HSE06 on r2SCAN geometries gives InGaZnO4 (R3m) containing 3.1×10²¹ cm⁻³ of Br_O defects (6.25% of O sites) (Ga and Zn in separate layers, periodic neutral dopants, site beside 1 Ga and 3 Zn, undoped r2SCAN lattice, site symmetry 3m, no SOC) (remark: this method missed its lab check; the structure may be peculiar to so small a cell) a calculated change in the band gap (undoped host with as many electrons in jellium) of -0.244 eV, a rise of the absorption edge (undoped host with as many electrons in jellium) of 1.878 eV, an optical effective mass (undoped host with as many electrons in jellium) of 0.610 m_e and a unscreened plasma energy (undoped host with as many electrons in jellium) of 2.63 eV.
DFT-r2SCAN gives the R3m phase of InGaZnO4 with titanium impurities occupying 4% of the indium lattice sites (4.9×10²⁰ per cm³) (crystalline, separate Ga and Zn layers, periodic dopants (q = 0), undoped r2SCAN cell, w/o SOC) (remark: the same calculation in HSE06 missed its lab check) a calculated change in the band gap (undoped host with as many electrons in jellium) of -0.001 eV, a rise of the absorption edge (undoped host with as many electrons in jellium) of 0.795 eV, an optical effective mass (undoped host with as many electrons in jellium) of 0.354 m_e and a unscreened plasma energy (undoped host with as many electrons in jellium) of 1.38 eV.
HSE06 on r2SCAN geometries predicts that GaAlAs2 (space group P-4m2) in which C replaces 3.12% of the As atoms (6.8×10²⁰ cm⁻³) (long-range-ordered alloy, regularly spaced neutral dopants, constrained to the pristine r2SCAN cell, no SO coupling) (remark: this method missed its lab check) has a calculated change in the band gap (undoped host with as many holes in jellium) of -0.014 eV, a rise of the absorption edge (undoped host with as many holes in jellium) of 0.247 eV, an optical effective mass (undoped host with as many holes in jellium) of 0.468 m_e and a unscreened plasma energy (undoped host with as many holes in jellium) of 1.42 eV.
LAK on r2SCAN geometries predicts that Te-doped InN (P63mc, 2.78% of N sites substituted, 8.9×10²⁰ cm⁻³) (periodically doped with neutral impurities, r2SCAN cell parameters from before doping, excluding SOC) (remark: the same calculation in HSE06 missed its lab check) has a calculated change in the band gap (undoped host with as many electrons in jellium) of -0.018 eV, a rise of the absorption edge (undoped host with as many electrons in jellium) of 1.662 eV, an optical effective mass (undoped host with as many electrons in jellium) of 0.413 m_e and a unscreened plasma energy (undoped host with as many electrons in jellium) of 1.72 eV.
TASK on r2SCAN geometries gives MgZnO2 (Pmc21) with Cl on 6.25% of the O sites (2.6×10²¹ cm⁻³) (ordered alloy, periodic array of neutral dopants, site beside 2 Mg and 2 Zn, at the undoped r2SCAN lattice, site symmetry m, no spin-orbit coupling) (remark: the same calculation in HSE06 missed its lab check; another form is close in energy, and other methods may prefer it) a calculated change in the band gap (undoped host with as many electrons in jellium) of -0.184 eV, a rise of the absorption edge (undoped host with as many electrons in jellium) of 1.350 eV, an optical effective mass (undoped host with as many electrons in jellium) of 0.593 m_e and a unscreened plasma energy (undoped host with as many electrons in jellium) of 2.48 eV.
DFT-r2SCAN predicts that AlSb (F-43m) with C on 1.56% of the Sb sites (2.7×10²⁰ cm⁻³) (periodic array of neutral dopants, at the undoped r2SCAN+rVV10 lattice, no spin-orbit coupling) (remark: the same calculation in HSE06 missed its lab check) has a calculated change in the band gap (undoped host with as many holes in jellium) of 0.009 eV, an optical effective mass (undoped host with as many holes in jellium) of 0.401 m_e and a unscreened plasma energy (undoped host with as many holes in jellium) of 0.959 eV.
LAK on r2SCAN geometries gives Nb_Ti-doped cubic SrTiO3 (Pm-3m) at 3.7% Ti-site occupancy (6.2×10^20 cm^-3) (periodically doped with neutral impurities, r2SCAN cell parameters from before doping, excluding SOC) (remark: the same calculation in HSE06 missed its lab check; forms that distort the whole host were lower) a calculated change in the band gap (undoped host with as many electrons in jellium) of 0.053 eV, an optical effective mass (undoped host with as many electrons in jellium) of 0.750 m_e and a unscreened plasma energy (undoped host with as many electrons in jellium) of 1.07 eV.
DFT-r2SCAN gives S-doped cubic BN (F-43m) with 1.56% of the N sites substituted (1.3×10²¹ cm⁻³) (periodically doped with neutral impurities, r2SCAN cell parameters from before doping, excluding SOC) (remark: the same calculation in HSE06 missed its lab check) a calculated change in the band gap (undoped host with as many electrons in jellium) of -0.011 eV, an optical effective mass (undoped host with as many electrons in jellium) of 0.417 m_e and a unscreened plasma energy (undoped host with as many electrons in jellium) of 2.10 eV.
HSE06 on r2SCAN geometries predicts that Cd-site-doped CdTe (F-43m) with 9.0×10²⁰ Al atoms per cm³ (6.25% of that sublattice) (periodic impurity array (q = 0), undoped r2SCAN+rVV10 latt. params., w/o SOC) (remark: this method missed its lab check) has a calculated change in the band gap (undoped host with as many electrons in jellium) of -0.076 eV.
LAK on r2SCAN geometries gives InGaZnO4 (R3m) containing 1.4×10²¹ cm⁻³ of Sc_Zn defects (11.1% of Zn sites) (crystalline, separate Ga and Zn layers, periodic dopants (q = 0), undoped r2SCAN cell, w/o SOC) (remark: the same calculation in HSE06 missed its lab check) a calculated change in the band gap (undoped host with as many electrons in jellium) of 0.017 eV, a rise of the absorption edge (undoped host with as many electrons in jellium) of 1.343 eV, an optical effective mass (undoped host with as many electrons in jellium) of 0.465 m_e and a unscreened plasma energy (undoped host with as many electrons in jellium) of 2.01 eV.
TASK on r2SCAN geometries predicts that Te-site-doped CdTe (F-43m) with 2.3×10²⁰ P atoms per cm³ (1.56% of that sublattice) (periodic impurity array (q = 0), undoped r2SCAN+rVV10 latt. params., w/o SOC) (remark: the same calculation in HSE06 missed its lab check) has a calculated change in the band gap (undoped host with as many holes in jellium) of 0.008 eV, a rise of the absorption edge (undoped host with as many holes in jellium) of 0.169 eV, an optical effective mass (undoped host with as many holes in jellium) of 0.605 m_e and a unscreened plasma energy (undoped host with as many holes in jellium) of 0.718 eV.
TASK on r2SCAN geometries gives GaAlAs2 (P-4m2) with Be on 3.12% of the Al sites (3.4×10²⁰ cm⁻³) (ordered alloy, periodic array of neutral dopants, at the undoped r2SCAN lattice, no spin-orbit coupling) (remark: the same calculation in HSE06 missed its lab check) a calculated change in the band gap (undoped host with as many holes in jellium) of 0.007 eV, an optical effective mass (undoped host with as many holes in jellium) of 0.465 m_e and a unscreened plasma energy (undoped host with as many holes in jellium) of 1.01 eV.